Computed values

compound & case & functional & remark & trap energy above the o-HfO$_{2}$ valence band maximum, +2/0 transition [eV] \\
\hline
O vacancy near the interface of orthorhombic HfO$_{2}$(100) on amorphous Al$_{2}$O$_{3}$ & 3.9 Å into the amorphous Al2O3 from interface 2, at a site bonded to 3 Al & HISS & one site in one model; a nearby site is lower; a lower state of another sort isn't counted; includes a wider rearrangement of the stack; not converged with the cell's size; a lower structure may be missing; the same calculation in HSE06 missed its lab check & 4.82 \\